Q: What does r2SCAN+rVV10 give for an MFM capacitor at 0 V (ferroelectric: tetragonal P4mm PbZr$_{0.5}$Ti$_{0.5}$O$_3$ (001), both electrodes: Cu (001)) (16 cation planes thick, ending in (Zr,Ti)O2 below and PbO above, ordered alloy, fcc Cu strained to fit the film, single domain, polarized toward the top interface, at the interface that the polarization points toward) (remark: not checked against measurements)?
A: The areal number density of film Pb to electrode Cu contacts is 12.6 per nm², the shortest Pb(film)–Cu(electrode) distance is 2.70 Å and the average Pb(film)–Cu(electrode) bond length is 2.78 Å.